{"compound": "beta-quartz GeO2", "space_group": "P6222", "method": "PBE+D3", "remark": "doubtful", "hole mass (harmonic mean over directions) [m_e]": 3.405}
{"compound": "Cs2LiVO4", "space_group": "Cmc21", "system": "+1% biaxial strain in the (001) plane", "method": "PBE+U", "remark": "doubtful", "hole mass (harmonic mean over directions) [m_e]": 7.180}
{"compound": "rhombohedral K5CuSb2", "space_group": "R-3m", "system": "(0001) in-plane biaxial strain of +2.4%", "method": "PBEsol", "remark": "doubtful", "hole mass (harmonic mean over directions) [m_e]": 1.007}
{"compound": "cubic LaSnAlTiO6", "space_group": "F-43m", "system": "uniaxial [001] strain of -2.4%", "method": "PBE", "hole mass (harmonic mean over directions) [m_e]": 0.578}
{"compound": "monoclinic Na6S2HCl", "space_group": "C2", "method": "PBEsol", "remark": "doubtful", "hole mass (harmonic mean over directions) [m_e]": 2.703}
{"compound": "Cs2PbGeCl6", "space_group": "P4/mmm", "method": "LDA", "hole mass (harmonic mean over directions) [m_e]": 0.159}
{"compound": "rhombohedral Li2MgSi2O6", "space_group": "R-3", "method": "PBE", "hole mass (harmonic mean over directions) [m_e]": 2.721}
{"compound": "monoclinic PbMgSe2", "space_group": "Cm", "method": "mBJ", "hole mass (harmonic mean over directions) [m_e]": 0.203}
{"compound": "orthorhombic AlB3N4", "space_group": "Imm2", "method": "r2SCAN+D3(BJ)-ATM", "remark": "doubtful", "hole mass (harmonic mean over directions) [m_e]": 1.135}
{"compound": "BiSbGa2Te6", "system": "two-dimensional crystal", "method": "PBE", "remark": "doubtful", "hole mass (harmonic mean over directions) [m_e]": 1.335}
{"compound": "tetragonal W3MoO12", "space_group": "I4mm", "system": "uniaxial [110] strain of -1%", "method": "LDA", "remark": "doubtful", "hole mass (harmonic mean over directions) [m_e]": 1.634}
{"compound": "rutile TiO2", "space_group": "P42/mnm", "method": "WC", "hole mass (harmonic mean over directions) [m_e]": 2.620, "experimental value": "TiO2 (anatase, I41/amd): hole mass = 0.8 m_e (298 K)"}
{"compound": "Hf3ZrO8", "space_group": "P-4m2", "system": "+2.4% biaxial strain in the (001) plane, other dimensions held", "method": "LDA", "remark": "doubtful", "hole mass (harmonic mean over directions) [m_e]": 1.481}
{"compound": "tetragonal Si2C3", "space_group": "I-4m2", "system": "uniaxial [001] strain of -2.4%", "method": "LAK", "remark": "doubtful", "hole mass (harmonic mean over directions) [m_e]": 0.876}
{"compound": "cubic Ba2AlTaO6", "space_group": "Fm-3m", "method": "PBE", "hole mass (harmonic mean over directions) [m_e]": 1.146, "shear modulus (Hill average) [GPa]": 100.4, "Young's modulus (Hill average) [GPa]": 249.4, "Poisson's ratio (Hill average)": 0.241, "longitudinal speed of sound in a polycrystal [km/s]": 6.315}
{"compound": "BVO4", "space_group": "I-4", "method": "PBE", "remark": "doubtful", "hole mass (harmonic mean over directions) [m_e]": 2.210}
{"compound": "trigonal Sr2PH", "space_group": "P3m1", "method": "PBEsol", "remark": "doubtful", "hole mass (harmonic mean over directions) [m_e]": 4.283}
{"compound": "tetragonal KMgYN2", "space_group": "P-4m2", "method": "LDA", "hole mass (harmonic mean over directions) [m_e]": 2.111, "shear modulus (Hill average) [GPa]": 19.11, "Young's modulus (Hill average) [GPa]": 50.14, "elastic constant C11 [GPa]": 110.3, "elastic constant C12 [GPa]": 65.78}
{"compound": "rhombohedral GeSi7C8", "space_group": "R3m", "method": "GFN1-xTB (tight binding)", "hole mass (harmonic mean over directions) [m_e]": 1.002}
{"compound": "tetragonal RbScF4", "space_group": "P4/mbm", "method": "PBE", "remark": "doubtful", "hole mass (harmonic mean over directions) [m_e]": 1.756}
{"compound": "tetragonal Sr2ZrHfO6", "space_group": "P4/mmm", "system": "using the Sr2ZrTiO6 cell parameters", "method": "PBE", "remark": "doubtful", "hole mass (harmonic mean over directions) [m_e]": 1.206}
{"compound": "Li3SbO4", "space_group": "Pmn21", "method": "TPSS", "hole mass (harmonic mean over directions) [m_e]": 1.196}
{"compound": "trigonal YScBN3", "space_group": "P3m1", "method": "r2SCAN", "hole mass (harmonic mean over directions) [m_e]": 0.414}
{"compound": "TiSnS4", "space_group": "I-4", "method": "LDA", "hole mass (harmonic mean over directions) [m_e]": 0.706, "shear modulus (Hill average) [GPa]": 12.60, "Young's modulus (Hill average) [GPa]": 31.82, "elastic constant C11 [GPa]": 30.73, "elastic constant C12 [GPa]": 10.84}